First-principles data

PBEsol run on LiTiRhSn [F-43m] finished: lowest optical phonon frequency at Γ (imaginary shown as negative) = 189.6 cm^-1, average high-frequency dielectric constant = 20.87, directionally averaged lattice thermal conductivity κ_L at 300 K = 13.31 W/(m·K), mean phonon thermal conductivity κ_ph at 300 K, excluding phonon-isotope scattering = 13.90 W/(m·K), n_avg (long-wavelength limit, mean over directions) = 4.569, birefringence (n_e − n_o) = 0.000
PET-OMat-S (machine-learned potential) run on cubic Pd4In3GaSn4 [P-43m] finished: volume per atom = 22.5 Å3/atom
PBEsol run on orthorhombic BaCd2F6 [Immm] finished: lowest optical phonon frequency at Γ (imaginary shown as negative) = 74.39 cm^-1, average high-frequency dielectric constant = 2.762, n_avg (long-wavelength limit, mean over directions) = 1.662
SevenNet-0 (machine-learned potential) run on tetragonal Rh5Zn [P4/mmm], +1.6% biaxial strain in the (001) plane finished: lowest optical phonon frequency at Γ (imaginary shown as negative) = 64.21 cm^-1
PBEsol run on CsKAg2O4 [C2], -3% biaxial strain in the (001) plane, other dimensions held finished: ΔE vs. the undeformed cell = 6.554 meV per atom, direction-averaged in-plane stress σ_ip (positive for tension) = -1.712 GPa
optB86b-vdW run on trigonal SrCdO2 [P3121] finished: volume per atom = 18.1 Å3/atom
r2SCAN run on tetragonal Zn8Al [I4/mmm] finished: lowest optical phonon frequency at Γ (imaginary shown as negative) = 78.67 cm^-1
MACE-MPA-0 (machine-learned potential) run on orthorhombic SrPdPt2O6 [Cmmm] finished: volume per atom = 12.7 Å3/atom
HSE06 run on B1 calcium telluride finished: theoretical lowest direct band-gap energy E_dir = 3.541 eV
SevenNet-0 (machine-learned potential) run on Sr3ZnN [Pm-3m] finished: bulk modulus K = 38 GPa
r2SCAN+SOC run on tetragonal RhCu2Al [P4/mmm] finished: formation energy = -0.46 eV/atom
r2SCAN+D4 run on monoclinic Ba2Cu2O3 [C2/m] (remark: doubtful: it includes the strain energy of another functional's geometry) finished: formation energy = -1.84 eV/atom
LDA run on trigonal In4P2AsSb [P3m1], at 4 GPa (remark: without LO-TO splitting) finished: top zone-centre optical mode = 344 cm^-1
GW (G0W0 from HSE06) run on ScPO4 [P21/c], on the lattice of ScSbO4 finished: theoretical lowest direct band-gap energy E_dir = 4.704 eV
HISS run on CaAg2SiSe4 [I222] finished: orientationally averaged effective hole mass (harmonic average) = 0.324 mₑ, Hill shear modulus = 11.24 GPa, E_VRH = 30.46 GPa, Voigt-Reuss-Hill Poisson ratio ν_VRH = 0.355, speed of sound (longitudinal, polycrystalline) = 3.144 km s⁻¹, S-wave velocity of the polycrystalline material = 1.492 km s⁻¹
r2SCAN run on stannite Ag2CdGeSe4 [I-42m] (remark: doubtful: the gap is so narrow that the bands may be inverted) finished: orientationally averaged effective hole mass (harmonic average) = 0.128 mₑ
rVV10 run on LaMnAs [P4/nmm] finished: net magnetization = 0.36 μB/atom
HSE06 run on trigonal silver aluminum disulfide (AgAlS2) [P3m1], -0.8% biaxial strain in the (11-20) plane finished: theoretical lowest direct band-gap energy E_dir = 3.050 eV, ΔE vs. the undeformed cell = 1.286 meV per atom, direction-averaged in-plane stress σ_ip (positive for tension) = -1.381 GPa [experiment: unstrained AgAlS2 (chalcopyrite, I-42d): band gap = 3.13 eV]
r2SCAN+D3(BJ) run on rhombohedral Zr3S2Se4 [R3], +1% uniaxial strain along [0001] finished: lowest optical phonon frequency at Γ (imaginary shown as negative) = 65.06 cm^-1
PBEsol run on Er2PdAg [P4/mmm] finished: volume per atom = 21.6 Å3/atom
MACE-MPA-0 (machine-learned potential) run on rhombohedral Pb5Mg2S5Se2 [R3m] finished: bulk modulus K = 52 GPa
LDA run on VWN2 [Pmm2] finished: mean density of states in a window of roughly ±0.2 eV centred on E_F = 0.447 states/eV per atom, mean Fermi speed = 4.032 10⁵ m/s, Hill shear modulus = 258.0 GPa, E_VRH = 638.9 GPa, Voigt-Reuss-Hill Poisson ratio ν_VRH = 0.238, speed of sound (longitudinal, polycrystalline) = 7.924 km s⁻¹
SevenNet-0 (machine-learned potential) run on HgCd3SeTe3 [R3m] finished: bulk modulus K = 35 GPa
rVV10 run on AlPSe3 [C2/m] finished: volume per atom = 26.2 Å3/atom